Task: estimate the PBEsol result for BaPbCl4 (P4/mmm) (remark: without LO-TO splitting).
Answer: highest zone-center phonon frequency 202 cm-1

Q: What does PBEsol give for TiCo (Pm-3m) (remark: not the ground state; without LO-TO splitting)?
A: The highest zone-center phonon frequency is 235 cm-1.

Q: What does PBEsol give for Y2TeS (R-3m) (remark: without LO-TO splitting)?
A: The highest zone-center phonon frequency is 319 cm-1.

Task: estimate the MACE-MPA-0 (machine-learned potential) result for PbMgLa2O5 (Immm) (remark: without LO-TO splitting).
Answer: highest zone-center phonon frequency 672 cm-1